Relaxed structures from a DFT study of Zn at the coincidence interface of Mo(110) with Si-terminated 3C-SiC(111)

They can include metastable forms and reference structures, such as a clean host or a free molecule. Learned potentials proposed many of the starting structures, and made any amorphous part.

A slab (C40Mo70Si40Zn, net moment 5.8 μB), relaxed in r2SCAN with the first 32 atoms held:
151
Lattice="-2.7286 7.7175 0 -10.9142 0 0 0 0 34.14" pbc="T T F"
Si -5.492 0.038 13.994
Si -0.035 0.038 13.994
Si -10.912 3.148 14.042
Si -5.455 3.148 14.042
Si -8.202 4.701 14.045
Si -2.745 4.701 14.045
Si -10.917 6.227 13.978
Si -5.46 6.227 13.978
Si -8.182 1.572 14.055
Si -2.725 1.572 14.055
C -7.278 0.025 14.513
C -1.821 0.025 14.513
C -10.006 4.699 14.537
C -4.549 4.699 14.537
C -12.711 6.24 14.628
C -7.254 6.24 14.628
C -7.26 3.145 14.731
C -1.803 3.145 14.731
C -10.028 1.592 14.758
C -4.571 1.592 14.758
Mo -12.339 5.031 16.548
Mo -6.882 5.031 16.548
Mo -11.343 2.441 16.65
Mo -8.581 2.448 16.601
Mo -5.886 2.441 16.65
Mo -3.124 2.448 16.601
Mo -13.046 7.61 16.584
Mo -10.358 7.602 16.65
Mo -7.589 7.61 16.584
Mo -4.901 7.602 16.65
Mo -9.587 5.02 16.657
Mo -4.13 5.02 16.657
Zn -10.058 1.613 4.699
Si -10.941 0.121 6.399
Si -8.323 1.608 6.4
Si -10.955 3.07 6.411
Si -5.501 0.051 6.499
Si -2.78 1.588 6.492
Si -5.524 3.134 6.498
Si -8.22 4.672 6.484
Si -2.783 4.661 6.5
Si -5.497 6.232 6.494
Si -10.968 6.222 6.811
C -10.054 4.673 7.046
C -1.848 0.05 7.078
C -7.329 0.057 7.059
C -4.598 1.594 7.095
C -7.334 3.121 7.082
C -1.86 3.13 7.083
C -4.592 4.678 7.089
C -12.778 6.229 7.055
C -7.316 6.223 7.086
C -10.056 1.598 7.232
Si -7.315 0.056 9.009
Si -1.848 0.055 8.977
Si -10.051 1.595 9.037
Si -4.584 1.594 8.996
Si -7.324 3.132 8.98
Si -1.856 3.126 8.983
Si -10.041 4.668 9.005
Si -4.585 4.675 8.992
Si -12.772 6.228 9.007
Si -7.306 6.222 8.991
C -9.119 0.049 9.626
C -3.662 0.053 9.598
C -6.403 1.593 9.61
C -0.954 1.59 9.638
C -9.124 3.144 9.634
C -3.67 3.137 9.614
C -11.853 4.67 9.6
C -6.396 4.67 9.598
C -9.118 6.221 9.603
C -3.661 6.222 9.599
Si -9.109 0.045 11.508
Si -3.653 0.051 11.492
Si -6.396 1.594 11.514
Si -0.946 1.593 11.52
Si -9.118 3.147 11.526
Si -3.664 3.139 11.515
Si -11.843 4.672 11.501
Si -6.386 4.675 11.495
Si -9.113 6.217 11.507
Si -3.656 6.219 11.503
C -10.914 0.052 12.113
C -5.457 0.053 12.108
C -8.213 1.606 12.144
C -2.761 1.605 12.148
C -10.937 3.123 12.141
C -5.48 3.124 12.135
C -8.182 4.678 12.135
C -2.728 4.675 12.128
C -10.931 6.215 12.085
C -5.475 6.219 12.077
Mo -9.497 1.162 18.832
Mo -6.761 1.18 18.795
Mo -4.041 1.161 18.834
Mo -1.303 1.178 18.792
Mo -10.442 3.726 18.786
Mo -7.707 3.747 18.82
Mo -4.987 3.728 18.782
Mo -2.249 3.747 18.821
Mo -11.346 6.3 18.824
Mo -8.592 6.314 18.837
Mo -5.893 6.301 18.827
Mo -3.132 6.314 18.839
Mo -11.335 2.453 21.037
Mo -8.605 2.453 21.035
Mo -5.873 2.453 21.037
Mo -3.148 2.453 21.014
Mo -12.23 5.018 21.045
Mo -6.783 5.025 21.029
Mo -13.15 7.596 21.025
Mo -7.703 7.603 21.042
Mo -9.513 5.038 21.052
Mo -4.054 5.03 21.051
Mo -10.424 7.587 21.06
Mo -4.969 7.595 21.059
Mo -1.329 1.17 23.25
Mo -9.515 1.168 23.275
Mo -6.787 1.152 23.275
Mo -4.066 1.159 23.276
Mo -7.695 3.739 23.273
Mo -4.964 3.736 23.254
Mo -2.23 3.749 23.274
Mo -10.421 3.754 23.279
Mo -11.333 6.322 23.285
Mo -8.605 6.302 23.287
Mo -5.884 6.315 23.254
Mo -3.14 6.309 23.256
Mo -5.893 2.448 25.494
Mo -11.317 2.461 25.494
Mo -8.604 2.453 25.471
Mo -3.147 2.454 25.511
Mo -12.247 5.038 25.54
Mo -9.525 5.032 25.523
Mo -6.798 5.032 25.504
Mo -4.066 5.03 25.478
Mo -13.141 7.593 25.504
Mo -10.414 7.594 25.523
Mo -7.692 7.587 25.541
Mo -4.959 7.595 25.479
Mo -1.294 1.125 27.63
Mo -9.602 1.231 27.611
Mo -4.003 1.188 27.568
Mo -6.82 1.3 27.571
Mo -10.394 3.608 27.567
Mo -7.605 3.677 27.612
Mo -2.294 3.721 27.568
Mo -5.003 3.782 27.629
Mo -5.766 6.293 27.633
Mo -3.259 6.335 27.633
